Simulation summary

Within PBE, Na$_{3}$Li$_{3}$Cl$_{4}$I$_{2}$ (P2/m) is found to have an average electron effective mass of 0.40 m₀.
Within PBE, orthorhombic KRb₃Ni₂O₄ (potassium rubidium nickel oxide) (No. 38) is found to have an average electron effective mass of 7.09 m₀.
Within PBEsol, MgZnCdO$_{3}$ (Cm) is found to have an average electron effective mass of 0.15 m₀.
Within PBE, MgCd3S2Te2 (R3m) (remark: doubtful: the gap is so narrow that the bands may be inverted) is found to have an average electron effective mass of 0.10 m₀.
Sc$_{2}$AlInN$_{4}$ (Pmm2) was studied in LDA, where its average electron effective mass equals 0.55 m₀.
Sc$_{2}$GaAlS$_{6}$ (R3) was studied in PBE, where its average electron effective mass equals 0.71 m₀.
Mg$_{2}$CdZnO$_{4}$ (Pm) was studied in PBEsol, where its average electron effective mass equals 0.24 m₀.
A two-dimensional crystal of WMoTe$_{4}$ (C2/m) (layer count 3) was studied in GLLB-SC (remark: doubtful), where its average electron effective mass equals 0.49 m₀.
Within PBE, Li$_{2}$CS$_{3}$ (C2/c) is found to have an average electron effective mass of 0.92 m₀.
Within PBE+D3(BJ), a two-dimensional crystal of rhombohedral SbI$_{3}$ (R$\bar{3}$) (layer count 2) is found to have an average electron effective mass of 0.35 m₀.
Within PBEsol, TiSiC2 (P63mc) is found to have an average electron effective mass of 0.35 m₀.
Within PBEsol, AlIn5WO12 (P1) is found to have an average electron effective mass of 0.27 m₀.
Within r2SCAN+D3(BJ), a two-dimensional crystal of In$_{6}$Se$_{5}$S (Cm) (1L) is found to have an average electron effective mass of 0.21 m₀.
Zn$_{3}$CdO$_{4}$ (P$\bar{4}$3m) was studied in WC, where its average electron effective mass equals 0.08 m₀.
Within GLLB-SC, a sheet of MoO3-II (P21/m) (2 layers) is found to have an average electron effective mass of 0.68 m₀.
Within PBE+D3(BJ), Ga$_{4}$SeS$_{3}$ (Cm) is found to have an average electron effective mass of 0.17 m₀.
Within rev-vdW-DF2, ScGeBiTe$_{4}$ (R3m) is found to have an average electron effective mass of 0.50 m₀.
Within BLYP, La$_{2}$AgCuSe$_{4}$ (Pma2) is found to have an average electron effective mass of 0.40 m₀.
A sheet of 1T-HfS2 (P-3m1) (2 layers) was studied in r2SCAN+D3(BJ), where its average electron effective mass equals 0.46 m₀.
Within PBEsol, In5Ga2AlP8 (Pm) is found to have an average electron effective mass of 0.09 m₀.
Within r2SCAN, Sc$_{4}$O$_{3}$SeS$_{2}$ (C2) (remark: doubtful) is found to have an average electron effective mass of 1.93 m₀.
SrZnOS (Cmcm) was studied in r2SCAN+D3(BJ), where its average electron effective mass equals 0.41 m₀.
Within PBE, Li3PS2Se2 (Fmm2) (remark: doubtful) is found to have an average electron effective mass of 1.11 m₀.
W$_{2}$MoS$_{4}$Se$_{2}$ (Cm) was studied in LDA (remark: doubtful), where its average electron effective mass equals 0.60 m₀.